Simulation summary

compound & space group & system & functional & average nearest-neighbor outward relaxation at the defect site [Å] & largest atomic shift in the host crystal [Å] \\
\hline
hexagonal VMoS₄ & #187 & neutral v_V center, 24-atom cell & PBE+D3(BJ) & 0.073 & 0.088 \\
spinel Mg₂SiO₄ & - & neutral Mg_Si center, 56-atom cell & GGA-PBE & 0.267 & 0.267 \\
hexagonal Nb₃S₄ & #176 & neutral V_S center (6-fold site), 28-atom cell & GGA-PBE & 0.012 & 0.059 \\
TiCuAl2 & P4/mmm & neutral Ti vacancy, 32-atom cell & GGA-PBEsol & -0.025 & 0.041 \\
rhombohedral Bi₃Se₄ & #166 & neutral Bi_Se center (3-fold site), 28-atom cell & r2SCAN+D3(BJ) & -0.031 & 0.168 \\
rhombohedral TaHfC₂ & #166 & neutral V_C center (next to 6 Hf), 32-atom cell & r²SCAN & 0.058 & 0.058 \\
orthorhombic Hg₂SiO₄ & #70 & neutral V_Hg center, 28-atom cell & PBE+D3(BJ) & 0.150 & 0.247 \\
Zn2Hg2S3Se & Pmm2 & neutral S vacancy (site 2 of 2), 32-atom cell & GGA-PBE & -0.069 & 0.722 \\
cubic ordered ZnTe₀.₇₅S₀.₂₅ & #215 & neutral Te_Zn center, 32-atom cell & GGA-PBEsol & 0.278 & 0.663 \\
trigonal YLa₃O₆ & #156 & neutral V_O center (site 4 of 6), 30-atom cell & GGA-PBEsol & 0.092 & 0.098 \\
FeAl & Pm-3m & neutral Al vacancy, 32-atom cell & GGA-PBE & -0.212 & 0.212 \\
orthorhombic Al₂CuIr & #47 & neutral V_Cu center, under -3% of biaxial strain in the (100) plane, 32-atom cell & GGA-PBE & -0.034 & 0.070 \\